Crystal, Symmetry, Theory, Remark, Formation energy from the elements [eV/atom]
hexagonal Cu2 Ge1 La2 Sn1, P-6m2, SevenNet-l3i5 (machine-learned potential), -, -0.62
beta-CuGaO2, -, PBEsol, -, -1.21
HfAu3S4, P-43m, PBEsol, -, -0.42
rhombohedral ordered Cd0.75Zn0.25Se, R3m, AM05, -, -0.59
tetragonal Ge1 Te2, I4/mmm, r2SCAN+rVV10, -, 0.06
Sn6STe5, P-3m1, MACE-MPA-0 (machine-learned potential), -, -0.32
Ti6NbMo2Ni3, Cmmm, BLYP, doubtful: it includes the strain energy of another functional's geometry, -0.25
tetragonal Ge1 Hg1 Li2 Te4, I-42m, r2SCAN, -, -0.52